the second transition state in the aqueous cleavage of the Y-O bond of Y(OH)2(H2O)-OSi(OH)3 (a cluster model of a silicate of Y) by H2O2 (keeping its O-O bond) (3 further explicit waters, etchant at 1 mol/L, a path on which the metal first binds the new group; at this point: 2 H transfers) was studied in B3LYP-D4/C-PCM, where its r(Y–O_leaving) equals 2.218 Å and its unsigned wavenumber of the imaginary mode equals 778 cm^-1.
Within B3LYP-D4/C-PCM, TS2 (YCl2(H2O)-OY(OH)2(H2O) + HCl, Y–O cleavage, Y2O3 cluster model, aq.) (3 further explicit waters, etchant at 1 mol/L, its parts already together, a path on which the metal first binds the new group; at this point: 2 H transfers) is found to have a r(Y–O_leaving) of 2.465 Å and an unsigned wavenumber of the imaginary mode of 910 cm^-1.
the first intermediate in the aqueous cleavage of the Y-O bond of Y(OH)2(H2O)-OY(OH)2(H2O) (a cluster model of Y2O3) by HF with H3O⁺ (3 further explicit waters, etchant at 1 mol/L, its parts already together, a path on which the metal first binds the new group; at this point: with the bond whole and a new group other than water on the metal) was studied in B3LYP-D4/C-PCM, where its r(Y–O_leaving) equals 2.287 Å, its interatomic distance between Y and F in the new bond equals 2.118 Å and its new bond–leaving group bond angle equals 163 degrees.
Within B3LYP-D4/C-PCM, the second saddle point on the path by which F⁻ cleaves the Y–O bond of the Y2O3 model compound Y(OH)F(H2O)-OY(OH)2(H2O) in water (3 further explicit waters, etchant at 1 mol/L, a path on which the metal first binds the new group; at this point: Y-O breaks) is found to have a r(Y–O_leaving) of 3.265 Å and an unsigned wavenumber of the imaginary mode of 94 cm^-1.